gaseous Cr(PF3)3 by ωB97M-V//PBE0-D3(BJ) (remark: a ground state's spin is unsure) -> energy of the singlet relative to the quintet 12.9 kJ/mol, ΔE_T–Q (E_triplet − E_quintet) 60.9 kJ mol⁻¹